Formula & Case & Functional & Remark & Result \\
\hline
Ni-doped Σ3 (111)[11̄0] symmetric tilt grain boundary of fcc Cu & one solute atom per 0.66 nm² & DFT-r2SCAN & this method missed its lab check & ΔE_seg for the most stable segregation site, bulk Cu substitutional reference (negative = attractive) 0.01 eV \\
Si segregant at the Ti-terminated Cu(111)/TiN(111) coincidence interface & one solute atom per 0.66 nm², matched at 4:3 surface cells, rotated by 30°, TiN strained by -2.4% and -2.4% & RPBE & not checked against measurements; an idealized interface, with no sites tried inside the TiN & ΔE_seg for the most stable segregation site, bulk Cu substitutional reference (negative = attractive) -0.54 eV \\
interfacial Bi in the Cu(111)/Si₃N₄(0001) coincidence interface (beta polymorph of Si₃N₄) & one solute atom per 0.50 nm², matched at 9:1 surface cells, rotated by 0°, Si3N4 strained by -0.3% and -0.3% & DFT-r2SCAN & not checked against measurements; an idealized interface, with no sites tried inside the Si3N4 & ΔE_seg for the most stable segregation site, bulk Cu substitutional reference (negative = attractive) -0.95 eV \\
Mn impurity at the coincidence-matched Cu(111)/Ta(110) (bcc) heterointerface & substituting for Cu 3.2 Å from the interface plane, one solute atom per 0.78 nm², matched at 14:10 surface cells, rotated by 10.2°, Ta strained by 3.1% and -2.7% & DFT-r2SCAN & not checked against measurements; an idealized interface, with no sites tried inside the Ta & dopant or impurity segregation energy, bulk Cu substitutional site as zero (negative if trapped) -0.09 eV \\
Co segregant at the Ta-terminated Cu(111)/WC-type TaN(0001) coincidence interface & substituting for Cu 1.1 Å from the interface plane, one solute atom per 0.66 nm², matched at 4:3 surface cells, rotated by 30°, TaN strained by -0.6% and -0.6% & DFT-r2SCAN & not checked against measurements; an idealized interface, with no sites tried inside the TaN & dopant or impurity segregation energy, bulk Cu substitutional site as zero (negative if trapped) -0.23 eV \\